Simulation summary

Compound; System; Method; Result
gas-phase ligand exchange Rh(EtCp)(CO)2 + AlH3 → RhH(CO)2 + AlH2(EtCp); -; ωB97X-D3(BJ); "length of the reacting Rh–C bond in the first reactant 2.22 angstrom; MBO(Rh–C) for the reacting bond in the first reactant 1.67; net charge on the Rh atom in reactant 1 by Hirshfeld partitioning 0.21 e; length of the reacting Al–H bond in the second reactant 1.59 angstrom; Al–H Mayer bond order in the second reactant (reacting bond) 0.95; Hirshfeld partial charge on the Al atom of the second reactant 0.49 e"
gas-phase protolysis Rh(MeCp)(chd) + HCOOH → Rh(HCOO)(chd) + MeCpH; MeCpH: 1-methylcyclopentadiene, chd: 1,3-cyclohexadiene; ωB97X-D3(BJ); "length of the reacting Rh–C bond in the first reactant 2.20 angstrom; MBO(Rh–C) for the reacting bond in the first reactant 1.85; net charge on the Rh atom in reactant 1 by Hirshfeld partitioning 0.33 e; length of the reacting H–O bond in the second reactant 0.97 angstrom; H–O Mayer bond order in the second reactant (reacting bond) 0.95"